First-principles data

Compound	Case	Theory	Remark	Result
α-cristobalite SiO2(101) with 4.9 single Si-OH groups per nm²	etch step (*O)3Si(OH) + HF(g) + HF(g) → (*O)2SiF(OH) + *OH + HF(g) (HF breaking the Si-O back bond, with a second HF as the proton's relay), A = 1.63 nm² per surface cell	RPBE//r2SCAN+rVV10	not checked against measurements; a better way to the gas may need less	desorption energy of the gaseous product 0.30 eV
β-Si3N4(0001) with 6.0 surface NH2 and 6.0 surface NH species per square nanometre	reaction N-H* + MgCp2 → N-Mg(C5H5)* + CpH (first ligand exchange), lateral cell area of 1.50 nm²	r2SCAN+rVV10	not checked against measurements; includes a rearrangement after desorption	desorption energy of the gaseous product -0.23 eV
H-covered Si(100)-(2×1) at 1 ML (one H per dimer atom)	reaction Si-H* + Ir(acac)3 → Si-Ir(acac)2* + Hacac (ligand exchange on a hydrogen-ended surface), lateral cell area of 1.18 nm²	RPBE//r2SCAN+rVV10	not checked against measurements	desorption energy of the gaseous product -0.70 eV
fluorinated m-HfO2(-111), F areal density 18.3 × 10¹⁴ cm⁻²	ligand transfer F* + SiHCl(CH3)2 → Cl* + SiHF(CH3)2, which hands Cl to a top Hf atom (originally bonded to 5 F and 3 O), A = 1.31 nm² per surface cell	r2SCAN+rVV10	not checked against measurements; includes a rearrangement after desorption; the ligand ends on another atom; the starting site has a lower form; the surface is metastable, as it has a lower form	desorption energy of the gaseous product -0.43 eV
Cl-covered Ge(110)	reaction P(SiH3)3(g) + Cl* → P(SiH3)2* + SiH3Cl(g) (exchange with a surface group; the two bonds swap partners) at a surface Ge atom, 1.36 nm² cell	RPBE//r2SCAN+rVV10	not checked against measurements; includes a rearrangement after desorption; includes the strain of a crowded layer	desorption energy of the gaseous product -3.07 eV
Ru(0001) at a terrace loading of 1.0 F/nm²	etch step *RuO3 + *F → RuO3F(g) (the Ru is an adatom, and takes F from the terrace), A = 1.01 nm² per surface cell	rev-vdW-DF2//r2SCAN+rVV10	not checked against measurements; a structure isn't fully relaxed; other bonds change too; the open-shell product is less sure	desorption energy of the gaseous product (from its lowest adsorbed form found) 5.09 eV